With DFT (PBEsol), we obtain for BaPb2Te3 (P-3m1) (on the lattice of BaSn2Te3) a theoretical band gap of 1.16 eV.